Calculated properties

Al₃Zn₂Ca₂ [C2/m, No. 12]
functional: r2SCAN meta-GGA
elastic constant C44: 44.8 GPa
elastic constant C55: 34.7 GPa
elastic constant C66: 40.4 GPa
elastic constant C15: 2.8 GPa
elastic constant C25: -6.7 GPa
elastic constant C35: -6.1 GPa